Computed values

GGA-PBEsol run on SnPtGe(110) surface in F-43m, no. 216, film thickness 11.0 Å finished: surface formation energy = 0.8 J m-2
r²SCAN+rVV10 run on HfCoSi in Pnma, no. 62, Si(Hf)[0], supercell of 24 atoms finished: mean density of states in a window of roughly ±0.4 eV centred on EF = 0.627 states/eV per atom